First-principles data

* adsorbate-free Cu (111) facet, P atom (bonded to 3 N, and to Cu of the surface) of intact adsorbed P(NMe2)3, surface coverage 1.14 nm⁻²: RPBE ΔSCF on r²SCAN+rVV10 geometries (remark: its lab check passed, but had no case like this) P 2p3/2 core-level binding energy relative to E_F (calibrated against one experimental peak) 131.97 eV
* hydroxylated monoclinic HfO2(-111), with 2.3 terminal OH and 2.3 bridging OH per nm², P atom (in Cl2P; bonded to 2 Cl, and to O of the surface) of reacted PCl3 (split into Cl2P (on Hf and O) and Cl (on Hf)), coverage 0.76 per nm²: r²SCAN ΔSCF on r²SCAN+rVV10 geometries (remark: its lab check passed, but had no case like this; other products may be lower) P 2p3/2 binding energy (referenced to the vacuum level of the adsorbate-free surface, calibrated to one measured line) 137.87 eV
* bare InP(110), surface P atom (bonded to 3 In, and to Si of the adsorbate; 0.4 Å below the adsorbate-free surface's top heavy atom) beside reacted Si2Cl6 (split into Cl5Si2 (on P) and Cl (on In)), coverage 0.68 per nm²: r²SCAN ΔSCF on r²SCAN+rVV10 geometries (remark: its lab check passed, but had no case like this; other products may be lower) P 2p3/2 binding energy (referenced to the vacuum level of the adsorbate-free surface, calibrated to one measured line) 133.92 eV, P 2p3/2 BE shift from the substrate signal 0.60 eV, P 2p3/2 XPS shift due to initial-state effects, measured from the substrate's own peak 0.24 eV, relaxation contribution to the P 2p3/2 chemical shift with respect to the substrate peak 0.36 eV
* bare Pnma-NiSi(010) (shortest cell edge along b), P atom (bonded to 3 Cl, and to 2 Si of the surface) of intact adsorbed PCl3, surface coverage 0.89 nm⁻²: r²SCAN ΔSCF on r²SCAN+rVV10 geometries (remark: its lab check passed, but had no case like this; the thin slab distorts; the surface is metastable, as it has a lower form; at best metastable, as a reacted form is lower) P 2p3/2 core-level binding energy relative to E_F (calibrated against one experimental peak) 130.97 eV